Simulation summary

According to r²SCAN, lanthanum dioxymonocyanamide in No. 164 has a formation energy from the elements of -2.3 eV/atom.